r²SCAN gives In1 La1 Mg1 [Imma, #74] an optical dielectric constant (real part, 633 nm) of -9.9 and an ε″(633 nm) of 23.